DFT results

cubic perovskite BaMoO3 in Pm-3m was studied in DFT-PBE, where its electronic DOS in a window of about ±0.2 eV centered on the Fermi energy equals 0.400 states/eV per atom.
WP in I4_1md, #109 (+1% axial strain in the [100] direction) was studied in DFT-PBEsol, where its electronic DOS in a window of about ±0.2 eV centered on the Fermi energy equals 0.526 states/eV per atom, its ⟨vF⟩ equals 4.836 10⁵ m/s, its energy difference ΔE with respect to the unstrained lattice equals 1.259 meV per atom and its applied uniaxial stress (σ > 0 for tension) equals 2.904 GPa.
Within PBE+D3, AuAlO2 in R-3m (at 3 GPa) (remark: doubtful) is found to have an electronic DOS in a window of about ±0.2 eV centered on the Fermi energy of 0.042 states/eV per atom.
AlCu in P-6m2 was studied in DFT-PBEsol, where its electronic DOS in a window of about ±0.2 eV centered on the Fermi energy equals 0.247 states/eV per atom and its ⟨vF⟩ equals 8.366 10⁵ m/s.
Within PBE+D3, CsBaSb4 in Pm, #6 is found to have an electronic DOS in a window of about ±0.2 eV centered on the Fermi energy of 0.298 states/eV per atom.
ZnGa2 in I4/mcm, #140 was studied in DFT-PBE, where its electronic DOS in a window of about ±0.2 eV centered on the Fermi energy equals 0.338 states/eV per atom.
simple cubic Bi was studied in DFT (LDA), where its electronic DOS in a window of about ±0.2 eV centered on the Fermi energy equals 0.562 states/eV per atom and its ⟨vF⟩ equals 16.55 10⁵ m/s.
Within WC, NbMoN2 in P-6m2, #187 is found to have an electronic DOS in a window of about ±0.2 eV centered on the Fermi energy of 0.455 states/eV per atom and a ⟨vF⟩ of 4.798 10⁵ m/s.